With transition-state theory on optB88-vdW//r2SCAN+rVV10, we obtain for the reaction C4H7O2* + H2O → nPrCOOH + OH* at a full inhibitor layer of butanoic acid (bound by nPrCOOH + OH* → C4H7O2* + H2O; 5.0 per nm²) on amorphous HfO2 surface with an OH density of 6.7 nm⁻² (cell footprint 1.19 nm², gas pressure set to 10 Pa) (remark: r2SCAN+rVV10 missed its lab check on layers' densities and losses; one patch of a glass that a learned potential made; the products lie above the transition state; the saddle covers only an earlier part of the step; the saddle may be that of another motion; the top comes before the co-reactant splits; with estimated vibrations) a log10 of the reaction probability at 250 °C of -10.5.

With transition-state theory on HSE06-D3(BJ)//r2SCAN+rVV10, we obtain for the reaction Cl* + Hf(MeCp)2Me(OMe) → Me* + Hf(MeCp)2Cl(OMe) (Hf(MeCp)2Me(OMe) = methoxo(methyl)bis(methylcyclopentadienyl)hafnium) on (101) face of α-cristobalite (SiO2) bearing 4.9 chlorine atoms per square nanometer (cell footprint 1.63 nm², gas pressure set to 10 Pa) (remark: r2SCAN+rVV10 missed its lab check on sticking probabilities; a higher saddle may lie on the way; with estimated vibrations) a log10 of the first-order rate constant for reaction of the adsorbed species, in s⁻¹, at 250 °C of -1.5.

Calculations on the reaction Ta(NtBu)(NMe2)3 → C10H26N4Ta* + H* (by C-H scission; Ta(NtBu)(NMe2)3 = (tert-butylimido)tris(dimethylamido)tantalum) at a full inhibitor layer of aniline (bound by aniline → C6H6N* + ½ H2; 2.7 per nm²), less one molecule per cell, on clean (110) surface of tungsten (simulation cell cross-section 1.48 nm²) with r2SCAN+rVV10 yield a Bader charge on the reacting W atom in the transition state of 0.22 e, a Bader charge on the reacting C atom in the transition state of 0.17 e and a Bader charge on the reacting H atom in the transition state of -0.18 e.

Calculations on the reaction [C2H3O2]* + Ru(PhEt)(Et-chd) → [C2H3O2]Ru(PhEt)* + Et-chd (Ru(PhEt)(Et-chd) = (1-ethyl-1,4-cyclohexadiene)(ethylbenzene)ruthenium) at a full inhibitor layer of acetic acid (bound by AcOH → C2H3O2* + ½ H2; 7.6 per nm²), less one molecule per cell, on clean (0001) surface of ruthenium (cell footprint 1.57 nm², gas pressure set to 10 Pa) with transition-state theory on optB88-vdW//r2SCAN+rVV10 (remark: not checked against measurements; from a constrained structure, not a true saddle; with estimated vibrations) yield a log10 of the net rate per site in s⁻¹ at 150 °C, ignoring competing reactions of -19.9, a log10 of the net rate per site in s⁻¹ at 250 °C, ignoring competing reactions of -16.0 and a log10 of the net rate per site in s⁻¹ at 350 °C, ignoring competing reactions of -13.4.

With rev-vdW-DF2//r2SCAN+rVV10, we obtain for the reaction Hf(NMe2)4 → C8H23HfN4* + H* (by C-H scission; Hf(NMe2)4 = tetrakis(dimethylamido)hafnium) at a full inhibitor layer of 1,3-diisopropylimidazol-2-ylidene (bound by IiPr → IiPr*; 1.3 per nm²) on bare Cu(111) (1.48 nm² cell) (remark: not checked against measurements) an ETS − E(separated reactants) of 0.73 eV, an activation energy from the adsorbed state of 1.46 eV and a reaction energy from the separated reactants to the adsorbed products of 0.57 eV.

With r2SCAN+rVV10, we obtain for MoOCl4 adsorbed on a full inhibitor layer of 3-hexyne (bound by hexyne → C6H9* + ½ H2; 2.8 per nm²), less one molecule per cell, on clean (100)-oriented TiN surface (simulation cell cross-section 1.78 nm²) (remark: its electronic state is in doubt) a shortest adsorbate–surface Cl–Ti distance (Cl of the adsorbate, Ti of the surface) of 2.39 Å, a shortest adsorbate–surface O–Ti distance (O of the adsorbate, Ti of the surface) of 1.76 Å, a z-position of the precursor Mo relative to the top heavy atom of the undisturbed layer of -2.4 Å and a Bader charge of the adsorbate of -1.82 e.